Computed values

GGA-PBE predicts that the (110) surface of cubic TaTi [Pm-3m] (9.3 Å film) has a work function of 4.51 eV.